Computed values

[PET-OMAD-S (machine-learned potential)] tetragonal LaZnGa3 (space group I4mm, #107) (remark: without LO-TO splitting): maximum zone-center phonon frequency (no LO-TO splitting) = 237 cm⁻¹
[SevenNet-0 (machine-learned potential)] tetragonal SnZnO2 (space group I41/amd, #141) (remark: without LO-TO splitting): maximum zone-center phonon frequency (no LO-TO splitting) = 400 cm⁻¹
[PET-OMat-S (machine-learned potential)] tetragonal ZrTiAg (space group I4mm, #107), +2% uniaxial strain along [100] (remark: without LO-TO splitting): maximum zone-center phonon frequency (no LO-TO splitting) = 247 cm⁻¹
[PBEsol] trigonal Li2BaS2 (space group P-3m1, #164) (remark: without LO-TO splitting): maximum zone-center phonon frequency (no LO-TO splitting) = 393 cm⁻¹